Compound  Space group  Case  Theory  Remark  Result
dried a-SiO2 with strained, exposed Si atoms and 1.4 free OH groups per nm²  -  Cl atom (in Cl5Ta; bonded to Ta, and to Si of the surface) of reacted TaCl5 (inserted into a surface Si-O bond), 0.69 nm⁻² coverage  r2SCAN on r2SCAN+rVV10 geometries  one small patch, and a learned potential made the glass; the surface is metastable, as it has a lower form; other products may be lower  ground-state Bader charge of Cl -0.72 e; Bader charge on Cl in the core-hole state, including the charge of the hole 0.00 e; number of electrons gained by the adsorbate on core-hole formation from Bader analysis, which overestimates the charge transfer 0.19
clean Cu(111)  -  Cl atom (bonded to P; one of 3 alike) of intact adsorbed PCl3, 1.14 nm⁻² coverage  r2SCAN on r2SCAN+rVV10 geometries  at best metastable, as a reacted form is lower  ground-state Bader charge of Cl -0.52 e; Bader charge on Cl in the core-hole state, including the charge of the hole 0.02 e; number of electrons gained by the adsorbate on core-hole formation from Bader analysis, which overestimates the charge transfer 0.74
bare NiSi(010), in the setting Pnma, whose b is the shortest axis  -  Cl atom (in Cl2Sn; bonded to Sn, and to Ni of the surface) of reacted SnCl4 (split into Cl2Sn (on Ni and Si) and 2 × Cl (on Si)), coverage 0.89 per nm²  r2SCAN on r2SCAN+rVV10 geometries  the thin slab distorts; the surface is metastable, as it has a lower form; other products may be lower  ground-state Bader charge of Cl -0.60 e; Bader charge on Cl in the core-hole state, including the charge of the hole -0.01 e; number of electrons gained by the adsorbate on core-hole formation from Bader analysis, which overestimates the charge transfer 0.57
AlIr  Pm-3m, no. 221  Cl_i, Cl at its preferred site, with 2 Al and 2 Ir in its coordination shell  DFT (r2SCAN)  the real crystal is probably full of vacancies, unlike this ideal one  Bader charge on Cl -0.96 e; volume of the Cl atom's Bader basin 13.6 Å^3